First-principles data

| formula | case | functional | remark | result |
|---|---|---|---|---|
| gas-phase reaction AsH2(NEtMe) → AsH2 + NEtMe | - | PBE0-D3(BJ) | not checked against measurements | bond dissociation energy at 298 K (as an enthalpy) 212.2 kJ/mol; ΔS(298 K, 1 bar) for the reaction 179 J/(mol K) |
| gas-phase reaction GaCl2(SH) → GaCl2 + SH | - | PBE0-D3(BJ) | not checked against measurements | bond dissociation energy at 298 K (as an enthalpy) 330.2 kJ/mol; ΔS(298 K, 1 bar) for the reaction 149 J/(mol K) |
| gas-phase reaction RhCp(chd) → Rh(chd) + Cp | chd: 1,3-cyclohexadiene | r²SCAN-D4//PBE0-D3(BJ) | not checked against measurements; a structure keeps a stray imaginary mode | bond dissociation energy at 298 K (as an enthalpy) 443.7 kJ/mol |
| gas-phase reaction AsH2(SMe) → AsH2 + SMe | - | ωB97M(2)//PBE0-D3(BJ) | not checked against measurements | bond dissociation energy at 298 K (as an enthalpy) 243.7 kJ/mol |
| the gas-phase reaction CrBr3 → CrBr2 + Br | - | PBE0-D3(BJ) | - | bond dissociation energy at 298 K (as an enthalpy) 224.5 kJ/mol; ΔS(298 K, 1 bar) for the reaction 132 J/(mol K) |
| the gas-phase reaction Si(vinyl)(NMe2)3 → Si(NMe2)3 + vinyl | - | r²SCAN-D4//PBE0-D3(BJ) | not checked against measurements | bond dissociation energy at 298 K (as an enthalpy) 385.5 kJ/mol |
| gas-phase reaction GaH2Et → GaHEt + H | - | r²SCAN-D4//PBE0-D3(BJ) | not checked against measurements | bond dissociation energy at 298 K (as an enthalpy) 325.6 kJ/mol |
| gas-phase reaction AlCl(OiPr)2 → AlCl(OiPr) + OiPr | - | r²SCAN-D4//PBE0-D3(BJ) | not checked against measurements | bond dissociation energy at 298 K (as an enthalpy) 451.9 kJ/mol |
| gas-phase reaction AlMe2(OH) → AlMe(OH) + Me | - | CCSD(T)//PBE0-D3(BJ) | not checked against measurements | bond dissociation energy at 298 K (as an enthalpy) 343.5 kJ/mol |
| gas-phase reaction Cu(nacnac)2 → Cu(nacnac) + nacnac | nacnac: N,N'-dimethyl-2,4-pentanediiminato | ωB97M-V//PBE0-D3(BJ) | not checked against measurements | bond dissociation energy at 298 K (as an enthalpy) 255.1 kJ/mol; Gibbs free energy of reaction at 298 K and 1 bar 187 kJ/mol; Gibbs free energy of reaction at 500 K and 1 bar 140 kJ/mol; Gibbs free energy of reaction at 700 K and 1 bar 94 kJ/mol |
| gas-phase reaction ZrCl2(OiPr)2 → ZrCl(OiPr)2 + Cl | - | ωB97M(2)//PBE0-D3(BJ) | not checked against measurements | bond dissociation energy at 298 K (as an enthalpy) 495.9 kJ/mol |
| gas-phase reaction BF(OH)2 → BF(OH) + OH | - | PBE0-D3(BJ) | not checked against measurements | bond dissociation energy at 298 K (as an enthalpy) 602.2 kJ/mol; ΔS(298 K, 1 bar) for the reaction 163 J/(mol K) |
| gas-phase reaction ZrMeCl3 → ZrCl3 + Me | - | CCSD(T)//PBE0-D3(BJ) | not checked against measurements | bond dissociation energy at 298 K (as an enthalpy) 291.5 kJ/mol |
| gas-phase reaction W(CO)5(NCMe) → W(CO)5 + MeCN | NCMe: acetonitrile | r²SCAN-D4//PBE0-D3(BJ) | this method missed its lab check | bond dissociation energy at 298 K (as an enthalpy) 150.1 kJ/mol |
| gas-phase reaction WO(OtBu)4 → WO(OtBu)3 + OtBu | - | ωB97M-V//PBE0-D3(BJ) | not checked against measurements | bond dissociation energy at 298 K (as an enthalpy) 342.6 kJ/mol; Gibbs free energy of reaction at 298 K and 1 bar 273 kJ/mol; Gibbs free energy of reaction at 500 K and 1 bar 225 kJ/mol; Gibbs free energy of reaction at 700 K and 1 bar 178 kJ/mol |
| gas-phase reaction TaCl4(acac) → TaCl4 + acac | acac: acetylacetonato | ωB97M-V//PBE0-D3(BJ) | not checked against measurements | bond dissociation energy at 298 K (as an enthalpy) 401.4 kJ/mol; Gibbs free energy of reaction at 298 K and 1 bar 335 kJ/mol; Gibbs free energy of reaction at 500 K and 1 bar 290 kJ/mol; Gibbs free energy of reaction at 700 K and 1 bar 246 kJ/mol |